Calculated properties

gas-phase dissociative electron attachment e⁻ + As(vinyl)3 → As(vinyl)2⁻ + C2H3 by r2SCAN-D4//ωB97X-D3(BJ) (remark: not checked against measurements) -> thermochemical threshold energy at 0 K 1.21 eV
gas-phase electron-impact dissociative ionization e + AlH$_2$(CF$_3$) → AlH$_2$⁺ + CF$_3$ + 2e by B2GP-PLYP-D3(BJ)//ωB97X-D3(BJ) (remark: not checked against measurements) -> thermochemical threshold energy at 0 K 10.39 eV
S atom elimination from WSF upon gas-phase electron capture to leave the WF⁻ anion by ωB97M-V//ωB97X-D3(BJ) (remark: not checked against measurements) -> thermochemical threshold energy at 0 K 4.23 eV
gas-phase electron-impact dissociative ionization VH$_4$ + e⁻ → H⁺ + VH$_3$ + 2e⁻ by CCSD(T)//ωB97X-D3(BJ) (remark: not checked against measurements) -> thermochemical threshold energy at 0 K 15.40 eV
gas-phase electron-impact dissociative ionization SiFClBr + e⁻ → Br⁺ + SiFCl + 2e⁻ by ωB97M-V//ωB97X-D3(BJ) (remark: not checked against measurements) -> thermochemical threshold energy at 0 K 13.54 eV
gas-phase dissociative ionization e⁻ + GeCl3(NHtBu) → GeCl3 + NHtBu⁺ (rearranged) + 2 e⁻ by ωB97M-V//ωB97X-D3(BJ) (remark: not checked against measurements) -> thermochemical threshold energy at 0 K 8.29 eV
gas-phase DI channel e⁻ + ReS3 → 2e⁻ + ReS2⁺ + S by PBE0-D3(BJ)//ωB97X-D3(BJ) (remark: not checked against measurements; a ground state's spin is unsure) -> thermochemical threshold energy at 0 K 13.35 eV
gas-phase electron–SiFClBr collision process yielding the SiClBr⁺ fragment ion, a neutral F atom and 2 free electrons by r2SCAN-D4//ωB97X-D3(BJ) (remark: not checked against measurements) -> thermochemical threshold energy at 0 K 14.04 eV